First-principles data

* AlSb15Br48 (Cm), (31-1) surface: r2SCAN+rVV10 surface energy per unit area 0.16 J/m^2
* TiNb4Mo3 (Im-3m), (211) surface plane: r2SCAN meta-GGA surface energy per unit area 2.76 J/m^2
* Ta4NiB (P4/mcc), (211) surface plane, spin-restricted: r2SCAN meta-GGA surface energy per unit area 2.92 J/m^2
* Ag8PbCd15Ga8S32 (P1), (100) surface plane: r2SCAN meta-GGA surface energy per unit area 0.31 J/m^2
* Mg2HgCdSe4 (I-42m), (001) surface: r2SCAN meta-GGA surface energy per unit area 0.56 J/m^2
* ThAl2 (P6/mmm), (11-22) surface plane: r2SCAN meta-GGA surface energy per unit area 1.44 J/m^2
* Sr2Pd2Sb (C2/c), (20-1) surface plane: r2SCAN meta-GGA surface energy per unit area 0.78 J/m^2
* Sc3Zr4N8 (P-1), (-212) surface: r2SCAN meta-GGA surface energy per unit area 1.30 J/m^2
* Ag2BeSiSe4 (I-4), (121) surface plane: r2SCAN+rVV10 surface energy per unit area 0.55 J/m^2
* SmBi3O4Cl4 (Pmm2), (010) surface plane: r2SCAN meta-GGA surface energy per unit area 0.68 J/m^2
* Y2MnSbO7 (Imma), (011) surface plane: r2SCAN meta-GGA (remark: may be polar) surface energy per unit area 0.95 J/m^2
* half-Heusler ZrRhSb, (110) surface plane: r2SCAN+rVV10 surface energy per unit area 1.94 J/m^2
* Ta2Si (Fddd), (111) surface plane: r2SCAN meta-GGA surface energy per unit area 2.88 J/m^2
* Ta2B (I4/mcm), (321) surface plane: r2SCAN meta-GGA surface energy per unit area 3.46 J/m^2
* Th3Ni3Sn4 (I-43d), (211) surface plane, spin-restricted: r2SCAN meta-GGA surface energy per unit area 1.26 J/m^2
* Ag2ZnGeSe4 (I-4), (001) surface plane: r2SCAN+rVV10 (remark: may be polar) surface energy per unit area 0.61 J/m^2
* Cu8Si (I4/mmm), (110) surface plane: r2SCAN meta-GGA surface energy per unit area 1.66 J/m^2
* calcite-type CdCO3, (10-17) surface plane: r2SCAN+rVV10 surface energy per unit area 0.79 J/m^2
* TaFePd6 (P4/mmm), (100) surface plane: r2SCAN meta-GGA surface energy per unit area 1.92 J/m^2
* Mn3CoSi4 (R3), (3-1-21) surface plane: r2SCAN meta-GGA surface energy per unit area 1.81 J/m^2
* BaPd2PbAs (P4/nmm), (100) surface plane: r2SCAN meta-GGA surface energy per unit area 0.66 J/m^2
* NbSe3 (P2_1/m), (10-1) surface plane: r2SCAN+rVV10 surface energy per unit area 0.15 J/m^2
* Zr2TiN2 (C2/m), (010) surface plane: r2SCAN+rVV10 surface energy per unit area 1.94 J/m^2
* AgUF6 (P4_2/mcm), (112) surface plane: r2SCAN+rVV10 surface energy per unit area 0.31 J/m^2
* K2CO3 (P6_3/mmc), (0001) surface plane: r2SCAN meta-GGA surface energy per unit area 0.29 J/m^2
* Ca3Ga2N4 (C2/c), (010) surface plane: r2SCAN meta-GGA surface energy per unit area 1.14 J/m^2
* ordered Mg0.75Cd0.25Se (Pmn2_1), (110) surface plane: r2SCAN meta-GGA surface energy per unit area 0.46 J/m^2
* ZnSO4 (F-43m), (331) surface: r2SCAN+rVV10 (remark: perhaps lowered by a distortion) surface energy per unit area 0.44 J/m^2
* Ni3N (P6_322), (10-11) surface plane, spin-restricted: r2SCAN meta-GGA surface energy per unit area 1.77 J/m^2
* ordered ZnTe0.5Se0.5 (P-4m2), (100) surface plane: r2SCAN+rVV10 surface energy per unit area 0.47 J/m^2
* Ca4N2S (I4_1/amd), (001) surface plane: r2SCAN+rVV10 surface energy per unit area 0.92 J/m^2
* YMoO3 (Pnma), (010) surface plane: r2SCAN+U+rVV10 (remark: may be polar) surface energy per unit area 2.13 J/m^2